compound	symmetry	case	theory	remark	average relaxation-induced bond strain with respect to the ideal as-cut geometry [%]	largest center-to-center distance between atoms across the nanowire [Å]
tetragonal TaP	No. 109	freestanding NW (wire axis ∥ [110], D = 0.77 nm), 14 atoms per repeat, as Ta7P7	r2SCAN meta-GGA	partly reconstructed from the ideal cut	3.1	7.1
orthorhombic TiSi₂	No. 70	freestanding NW (wire axis ∥ [001], D = 0.56 nm), with a the shortest axis and c the longest, 15 atoms per repeat, as Ti5Si10	r2SCAN meta-GGA	partly reconstructed from the ideal cut; magnetic here, unlike the bulk, perhaps spuriously	2.6	4.7
Rh	Fm-3m	free-standing 0.43 nm diameter [111] nanowire, 7 atoms per repeat	r2SCAN meta-GGA	magnetic here, unlike the bulk, perhaps spuriously	-3.6	2.9
cubic Al₃Sc	No. 221	freestanding NW (wire axis ∥ [100], D = 0.92 nm), 16 atoms per repeat, as Al12Sc4	r2SCAN meta-GGA	-	-0.9	8.3